Simulation summary

When Pt3Cu2In [Cmmm] is calculated with DFT-r2SCAN, the lattice constant a is 4.060 Å, the lattice constant b is 12.16 Å, the lattice constant c is 7.157 Å, the density is 15.55 g/cm³, the mean distance to the nearest neighbour is 2.644 Å and the shortest distance between two atoms is 2.595 Å.

We ran DFT-HSE06 on the (100) face of SrPt2GaGe [P4/nmm] (6.5 Å thick film) and found that its calculated band gap is 0.0 eV.